Calculated properties

Formula, Space group, System, Theory, Result
trigonal Ga₂InN₃, No. 156, -, AM05, calculated energy band gap 0.47 eV
niobium disulfide, -, two-dimensional structure, DFT (LDA), E_f -1.20 eV per atom